DFT results

| crystal | symmetry | case | method | remark | defect–defect interaction energy (negative if attractive) [eV] |
|---|---|---|---|---|---|
| ScCu5Ga6Si | P1 | middle pair | r²SCAN+D3(BJ)-ATM+SOC | doubtful: it includes the strain energy of another functional's geometry | -0.066 |
| NbAl₈ | C2/m, monoclinic | middle pair | vdW-DF3-opt1 | doubtful: it includes the strain energy of another functional's geometry | -0.020 |
| Y2Pd6PS7 | I222 | middle pair | PET-OMat-S (machine-learned potential) | - | 0.144 |
| Ti6RuSi11 | P1 | middle pair | HSE06 | doubtful: it includes the strain energy of another functional's geometry | -0.570 |
| Na9Li6Mg | R3m | middle pair | PBEsol | doubtful: the cells may differ in a second way, such as a distortion that only some of them made, so their differences needn't come from the stated change | -0.283 |
| Ta₉As₂Te₁₆ | P1, triclinic | close pair | rev-vdW-DF2 | doubtful: it includes the strain energy of another functional's geometry | 0.059 |
| LaMo₁₁Ir₄ | Immm, orthorhombic | close pair | HSE06 | doubtful: it includes the strain energy of another functional's geometry | -0.679 |
| Au2SiSb5Se6 | P1 | middle pair | BEEF-vdW | doubtful: it includes the strain energy of another functional's geometry | 0.039 |
| Y₄Ru₆SiGe₉ | P1, triclinic | middle pair | AM05 | doubtful: it includes the strain energy of another functional's geometry | 0.013 |
| Nb₉Ni₂Pt₁₆ | C2/m, monoclinic | middle pair | HSE06 | doubtful: it includes the strain energy of another functional's geometry | -0.043 |
| Mg₇CuPb₄ | Fd3̄m, cubic | far pair | vdW-DF3-opt2 | doubtful: it includes the strain energy of another functional's geometry | 0.053 |
| Hf10MoGe5 | Pm | middle pair | PBEsol | doubtful | 0.083 |
| Hg₃Zn₁₂S₃As₂Se₁₀ | Cm, monoclinic | close pair | r²SCAN+D4 | doubtful | -0.223 |
| Mg₂Ga₁₀B₃N₃P₁₂ | Cm, monoclinic | far pair | PET-OMat-S (machine-learned potential) | doubtful: the cells may differ in a second way, such as a distortion that only some of them made, so their differences needn't come from the stated change | 1.743 |
| Sr7CaSb2As2 | C2 | middle pair | HSE06 | doubtful: it includes the strain energy of another functional's geometry | -0.010 |
| Ti₈AlS₉ | R3m, rhombohedral | far pair | r²SCAN | doubtful: the cell, or its vacuum, may be too small for this result | -0.010 |